Calculated properties

gas-phase dissociative electron attachment e⁻ + SeMe(NiPr2) → SeMe⁻ + NiPr2 | CCSD(T)//ωB97X-D3(BJ) (remark: not checked against measurements) | thermodynamic threshold energy at 0 K 0.29 eV
orthorhombic HfO2 in Pca2_1, C_O center, on the O site with 4 Hf neighbours at a mean 2.18 Å, net spin 0 μB at charge +2 and 1 μB at charge +1, in a metastable form at charge +1 | r2SCAN (remark: it has rearranged away from the named sites; from an extrapolated curve; such barriers missed their lab check, and real ones can be far lower) | Eb,n (classical, CC diagram, q = +2 before capture) 0.02 eV
ZnEt2 adsorbed on Ge(111), with one H on each top Ge atom, coverage 0.80 per nm², intact | r2SCAN+rVV10 (remark: not checked against measurements) | E_slab+ads − E_slab − E_ads,free -0.42 eV
trigonal Ta2N in P-31m, Cr_Ta center | RPBE on r2SCAN geometries | magnetic moment on the Cr atom 1.98 μB
amorphous In-Ga mixed oxide with a molar In-to-Ga ratio of 2:1, Ga atom (neighbours O at 1.80, 1.84, 1.87 and 1.94 Å; nearest metal Ga at 2.80 Å; 3.7 Å from the defect) at interstitial H (charge +1; as a hydroxyl; nearest metals Ga at 2.5 Å, In at 2.7 Å, In at 2.8 Å, Ga at 3.1 Å and In at 3.1 Å) | LAK ΔSCF on r2SCAN geometries (remark: not checked against measurements; a learned potential made the glass; includes a lasting rearrangement of the glass; without the cell's charged background, about 0.2 eV higher per unit of positive charge) | ΔEB(Ga 2p) with respect to the pristine-film Ga average 0.06 eV
cleavage of SiHCl3* into SiHCl2* and Cl* on CoSi(100) with Co/Si termination and 8.5 preadsorbed Cl per nm², 1.17 nm² cell | optB88-vdW//rev-vdW-DF2 (remark: the same calculation in rev-vdW-DF2 missed its lab check on clean surfaces' barriers; the saddle has no imaginary mode on a rigid slab; the layer rearranges into a higher form than its reference, and a lower one may exist; it binds differently on the clean surface) | TS energy shift, covered minus clean surface, gas-referenced 3.63 eV
cubic MgO in Fm-3m, Sc_Mg-Ga_Mg associate, charge 0, atom: Sc with 6 O at 2.11 to 2.27 Å, part of the defect | r2SCAN | net Bader charge on Sc in the ground state 1.95 e
thermal ALD process for CoSi2 with CoH(PF3)4 as the first precursor and SiH3Cl as the second reactant on Co- and Si-co-terminated CoSi2(110), doses: 10 Pa for 2 s then 100 Pa for 10 s, with 5 s purges | a mean-field microkinetic model on optB88-vdW//rev-vdW-DF2 (worse than guessing on published processes) (remark: this model missed its lab check; growth from the precursor alone may be false; some by-products' volatility is assumed; saturation is unsure, as dense layers rebuild the surface; no growth of CoSi2; that may be false, as this functional puts deposition too far uphill; not yet steady) | net Co GPC at 400 °C 0.033 atoms/nm² | net Si GPC at 400 °C 0.066 atoms/nm²
bare Rh(111), C atom (in C2H6Al; bonded to 3 H and Al, and to Rh of the surface) of the adsorbed product of the step AlMe3 → AlMe2* + Me*, coverage 1.01 per nm² | r2SCAN ΔSCF on r2SCAN+rVV10 geometries (remark: not checked against measurements; the product may have lower forms) | C 1s CLS (reference: C bonded to 3 H and Al in TMAl gas, WF of the adsorbate-free surface added) -0.74 eV | initial-state part of the C 1s shift (relative to C bonded to 3 H and Al in gaseous AlMe3, after adding the adsorbate-free surface's work function) 2.31 eV | final-state (screening) part of the C 1s shift (relative to C bonded to 3 H and Al in gaseous AlMe3, after adding the adsorbate-free surface's work function) -3.05 eV
hexagonal Pd2Si in P-62m, carbon trapped by the palladium vacancy, the lowest of the inequivalent Pd sites | RPBE on rescaled r2SCAN geometries (remark: not checked against measurements) | log10 of the vacancy-to-host-atom ratio at which half of the carbon is trapped at 100 °C -4.1 | log10 of the vacancy-to-host-atom ratio at which half of the carbon is trapped at 400 °C -2.8 | log10 of the vacancy-to-host-atom ratio at which half of the carbon is trapped at 800 °C -2.1
SnS-type PbGeSe2 monolayer, GeSe side up and PbSe side down, relaxed from a polar start | r2SCAN+rVV10 (remark: not checked against measurements; another form is lower than the polar one) | mean effective charge of a metal cation over its polar off-centre shift 4.6 e
bare hexagonal La2O3(0001), etch step SOCl2(g) → Cl (on 2 La) + SOCl (on 1 La and 1 O), with the surface's La-O formed (SOCl2 breaking its S-Cl bond), 1.20 nm² cell | r2SCAN+rVV10 (remark: not checked against measurements) | ΔE_rxn from isolated reactants to product -2.44 eV
ferroelectric LiNbO3, Pt_i center | HSE06 (remark: a lower state may be missing; a further charge may be stable; this method missed its lab check) | lower limit of the stable charge states -2 e
the reaction H2O* → OH* + H* on Ru(0001) precovered with 2.5 acac per nm², 1.59 nm² cell, acac: acetylacetonate | RPBE//rev-vdW-DF2 | forward barrier Ea,fwd, referenced to the adsorbed reactant 1.03 eV | Ea of the reverse step, with the products adsorbed apart as the reference 1.38 eV
monoclinic InGaZnO4 in P2/m, V_O-Zn_Ga associate, Ga and Zn ordered in rows, charge 0, spin 1/2, on the O site with 2 Ga and 2 Zn at a mean 1.99 Å, about Cs symmetry, nucleus: O with 1 Zn at 1.97 Å and 3 In at 2.17 to 2.18 Å, 1.97 Å from the atom with the most spin, mean of 2 alike | PBEsol on HSE06 geometries (remark: this charge is never the stable one) | isotropic ¹⁷O hyperfine constant A_iso -44.8 MHz | ¹⁷O anisotropic hfi parameter (A∥ − a)/2 -4.11 MHz | ¹⁷O quadrupolar coupling constant CQ -1.36 MHz | Voronoi spin population of the atom 0.036 electrons
amorphous Ga-Zn mixed oxide with a molar Ga-to-Zn ratio of 2:1, O atom (bonded to 2 Ga and 1 Zn at 1.83 to 1.99 Å) (the higher in coupling of 2 such), defect-free, quenched sample 4 | r2SCAN (remark: such values missed their lab check; a learned potential made the glass) | ¹⁷O quadrupolar coupling constant C_Q 5.58 MHz | ηQ 0.84